Simulation summary

Q: What does PBE give for MgZn2O3 (space group C2/m)?
A: The conduction-band effective mass is 0.24 m_0.

Q: What does PBE give for Ba2LaSbO6 (space group R-3) (remark: doubtful)?
A: The conduction-band effective mass is 0.66 m_0.